Task: estimate the transition-state theory on r2SCAN+rVV10 result for one triplet O2 molecule in MgAl₂O₄ with an amorphous structure (remark: not checked against measurements; a learned potential made the glass; the search can miss sites where the gas takes an electron or reacts; for the intact gas, which may also react with the glass; uncertain by an order of magnitude or more; a real film may be far more permeable; in some cells the gas is partly an ion, which semilocal DFT favours, or some of the gas's spin passes to the glass, or one of the path's saddles is unconfirmed, so the barrier may be too low, or a lower path may be missing, or what the saddle joins is unconfirmed, or another electronic state may be lower, or the top is approximate, as no saddle converged, or the gas reacts beyond the saddle, or the barrier is only a lower bound for its path).
Answer: log10 of the permeability in mol/(m s Pa) (dilute gas, 25 °C, median over 5 cells) -69.5, log10 of the permeability in mol/(m s Pa) (dilute gas, 200 °C, median over 5 cells) -49.6 and log10 of the permeability in mol/(m s Pa) (dilute gas, 400 °C, median over 5 cells) -39.6

Task: estimate the transition-state theory on r2SCAN+rVV10 result for one Ar atom in MgSiO₃ with an amorphous structure (at one cell's bottleneck, in a ring of 3 Mg, 3 Si and 6 O atoms, centred 1.05 Å from the nearest atom of the undisturbed glass, closest contact Ar to Mg 2.29 Å) (remark: not checked against measurements; a learned potential made the glass; bonds of the glass change; a lower path may be missing; uncertain by an order of magnitude or more; a real film may be far more permeable).
Answer: log10 of the permeability in mol/(m s Pa) (that cell's, dilute gas, 25 °C) -79.4, log10 of the permeability in mol/(m s Pa) (that cell's, dilute gas, 200 °C) -55.4, log10 of the permeability in mol/(m s Pa) (that cell's, dilute gas, 400 °C) -43.2 and log10 of the permeability in mol/(m s Pa) (that cell's, dilute gas, 900 °C) -30.9

Q: What does transition-state theory on PBE0-D3(BJ) on r2SCAN+rVV10 geometries give for one CH4 molecule in GeS₂ with an amorphous structure (remark: not checked against measurements; a learned potential made the glass; uncertain by an order of magnitude or more; a real film may be far more permeable; in some cells the top is approximate, as no saddle converged, or what the saddle joins is unconfirmed, or the barrier is only a lower bound for its path, or one of the path's saddles is unconfirmed, so the barrier may be too low)?
A: The log10 of the permeability in mol/(m s Pa) (dilute gas, 25 °C, median over 5 cells) is -22.0, the log10 of the permeability in mol/(m s Pa) (dilute gas, 200 °C, median over 5 cells) is -19.3 and the log10 of the permeability in mol/(m s Pa) (dilute gas, 400 °C, median over 5 cells) is -17.9.

Task: estimate the transition-state theory on r2SCAN+rVV10 result for one N2 molecule in Ga₂O₃ with an amorphous structure (remark: not checked against measurements; a learned potential made the glass; for the intact gas, which may also react with the glass; uncertain by an order of magnitude or more; a real film may be far more permeable; in some cells one of the path's saddles is unconfirmed, so the barrier may be too low, or a lower path may be missing, or the barrier is only a lower bound for its path).
Answer: log10 of the permeability in mol/(m s Pa) (dilute gas, 25 °C, median over 5 cells) -84.6, log10 of the permeability in mol/(m s Pa) (dilute gas, 200 °C, median over 5 cells) -59.0 and log10 of the permeability in mol/(m s Pa) (dilute gas, 400 °C, median over 5 cells) -46.1

Task: estimate the transition-state theory on r2SCAN+rVV10 result for one NH3 molecule in amorphous SiOₓ with x = 1.5 (modelled as Si44O66) (at one cell's bottleneck, in a ring of 9 Si and 6 O atoms, centred 1.85 Å from the nearest atom of the undisturbed glass, closest contact H to O 1.90 Å) (remark: not checked against measurements; the glass is a bond-switching model; for the intact gas, which may also react with the glass; uncertain by an order of magnitude or more; a real film may be far more permeable).
Answer: log10 of the permeability in mol/(m s Pa) (that cell's, dilute gas, 200 °C) -24.7, log10 of the permeability in mol/(m s Pa) (that cell's, dilute gas, 400 °C) -21.8 and log10 of the permeability in mol/(m s Pa) (that cell's, dilute gas, 900 °C) -18.7

Q: What does transition-state theory on PBE0-D3(BJ) on r2SCAN+rVV10 geometries give for one Ar atom in amorphous HfAl2O5 (remark: not checked against measurements; a learned potential made the glass; uncertain by an order of magnitude or more; a real film may be far more permeable; in some cells the top is approximate, as no saddle converged, or one of the path's saddles is unconfirmed, so the barrier may be too low, or a lower path may be missing)?
A: The log10 of the permeability in mol/(m s Pa) (dilute gas, 25 °C, median over 5 cells) is -102.0, the log10 of the permeability in mol/(m s Pa) (dilute gas, 200 °C, median over 5 cells) is -69.6 and the log10 of the permeability in mol/(m s Pa) (dilute gas, 400 °C, median over 5 cells) is -53.2.

Q: What does transition-state theory on r2SCAN+rVV10 give for one triplet O2 molecule in Al₂O₃ with an amorphous structure (at one cell's bottleneck, centred 1.2 Å from the nearest atom of the undisturbed glass, closest contact O to Al 2.02 Å) (remark: not checked against measurements; a learned potential made the glass; bonds of the glass change; the search can miss sites where the gas takes an electron or reacts; for the intact gas, which may also react with the glass; what the saddle joins is unconfirmed; the barrier is only a lower bound for its path; the gas is partly an ion, which semilocal DFT favours; some of the gas's spin passes to the glass; a lower path may be missing; uncertain by an order of magnitude or more; a real film may be far more permeable)?
A: The log10 of the permeability in mol/(m s Pa) (that cell's, dilute gas, 25 °C) is -90.8, the log10 of the permeability in mol/(m s Pa) (that cell's, dilute gas, 200 °C) is -63.1 and the log10 of the permeability in mol/(m s Pa) (that cell's, dilute gas, 400 °C) is -49.0.

Task: estimate the transition-state theory on r2SCAN+rVV10 result for one H2O molecule in amorphous ZrSiO4 (at one cell's bottleneck, in a ring of 4 Zr, 3 Si and 7 O atoms, centred 2.29 Å from the nearest atom of the undisturbed glass, closest contact H to O 1.90 Å) (remark: not checked against measurements; a learned potential made the glass; for the intact gas, which may also react with the glass; uncertain by an order of magnitude or more; a real film may be far more permeable).
Answer: log10 of the permeability in mol/(m s Pa) (that cell's, dilute gas, 200 °C) -14.0, log10 of the permeability in mol/(m s Pa) (that cell's, dilute gas, 400 °C) -14.4 and log10 of the permeability in mol/(m s Pa) (that cell's, dilute gas, 900 °C) -14.7